DFT results

According to B2GP-PLYP-D3(BJ)//ωB97X-D3(BJ), the dissociation of TaS2 into TaS and S in the gas phase (remark: not checked against measurements; a ground state's spin is unsure) has a bond dissociation energy at 0 K of 5.40 eV.

According to B2GP-PLYP-D3(BJ)//ωB97X-D3(BJ), the dissociation of C6F14 into CF3CF2CFCF2CF2CF3 and F in the gas phase (parent molecule: perfluorohexane) (remark: not checked against measurements) has a bond dissociation energy at 0 K of 4.71 eV.

At the r²SCAN-D4//ωB97X-D3(BJ) level, the gas-phase dissociation IrCp(CO)(PF3) → Ir(CO)(PF3) + Cp (remark: not checked against measurements) shows a bond dissociation energy at 0 K of 4.27 eV.

According to r²SCAN-D4//ωB97X-D3(BJ), the dissociation of GaClI2 into GaI2 and Cl in the gas phase (remark: not checked against measurements) has a bond dissociation energy at 0 K of 3.92 eV.

At the r²SCAN-D4//ωB97X-D3(BJ) level, the dissociation of PdH2 into PdH and H in the gas phase (remark: not checked against measurements; a species has a lower, rearranged form) shows a bond dissociation energy at 0 K of 1.35 eV.

According to PBE0-D3(BJ)//ωB97X-D3(BJ), the gas-phase dissociation nPrNH2 → CH3CH2CHNH2 + H (parent molecule: propylamine) (remark: not checked against measurements) has a bond dissociation energy at 0 K of 3.69 eV.

According to r²SCAN-D4//ωB97X-D3(BJ), the dissociation of NiOBr into NiBr and O in the gas phase (remark: not checked against measurements; the double hybrid and the other functionals disagree) has a bond dissociation energy at 0 K of 4.18 eV.

According to CCSD(T)//ωB97X-D3(BJ), the gas-phase dissociation AlCl3(CO) → AlCl3 + CO (remark: not checked against measurements) has a bond dissociation energy at 0 K of 0.47 eV.